DFT results

Task: estimate the r²SCAN+rVV10 result for an N atom (bonded to 2 N, and to Hf of the surface) of intact adsorbed benzotriazole on bare (-111) surface of monoclinic HfO2 (coverage 0.76 per nm²) (remark: at best metastable, as a reacted form is lower).
Answer: smallest bond length d(N–N) 1.31 angstrom, longest N–N bond length 1.32 angstrom, d(N–Hf_surf) 2.53 angstrom and Δz above the uppermost heavy atom of the adsorbate-free surface 0.9 angstrom